Computed values

Within PBE0, a vacancy on the calcium sublattice adjacent to a lanthanum-for-calcium substitution in calcium fluoride CaF2 (space group Fm-3m) (remark: at or just beyond a band edge in HSE06) is found to have a charge-state transition level (−/2−) referenced to the VBM of 9.90 eV and a charge-state transition level (−/2−) under the CBM of 0.32 eV.
Within r²SCAN, the (100) facet of lithium barium niobium nitride Li3Ba2NbN4 (space group C2/c) (Li termination above Ba) is found to have a surface energy of 0.86 J m⁻².
Within r2SCAN+rVV10, ordered CuIn0.5Ga0.5TeSe(110) surface (space group C2) (Te termination above In, from the bulk band edges) is found to have a valence band maximum below the vacuum level of 4.80 eV.
The (0001) surface of ZrP2Se6 (space group R3) (ending in 3 Se over P, from the bulk band edges) was studied in HSE06, where its valence band maximum below the vacuum level equals 6.58 eV.